{"formula": "gaseous VCpF⁻", "case": "quintet, anion of: (cyclopentadienyl)fluorovanadium", "xc": "B2GP-PLYP-D3(BJ)//ωB97X-D3(BJ)", "remark": "the triplet is spin-contaminated, so the true gap may differ much; a ground state's spin is unsure; the ion is at best metastable", "quintet-to-triplet electronic energy change [eV]": 0.03}
{"formula": "gaseous CoFCl(tmeda)⁺", "case": "quintet, cation of: chlorofluoro(tetramethylethylenediamine)cobalt", "xc": "PBE0-D3(BJ)//ωB97X-D3(BJ)", "quintet-to-triplet electronic energy change [eV]": 0.52}